DFT results

Formula, Symmetry, Functional, Result
Cu7TlS4, #85, HSE06, calculated min. direct gap 1.83 eV; calculated energy gap including spin-orbit interaction 1.57 eV; calculated smallest same-k valence-to-conduction gap with SOC 1.76 eV
SnMnLi2O4, #119, r²SCAN+U, abs(m_spin) on Mn (SOC) 4.17 μB